2H-stannic sulfide in P-3m1, #164, biaxial ε_∥ = -0.8%, (0001) plane | PBE0 | calculated smallest direct gap: 3.426 eV [expt.: unstrained SnS2 (CdI2 type (C6), P-3m1): smallest direct gap = 2.88 eV (direct transition, optical absorption)]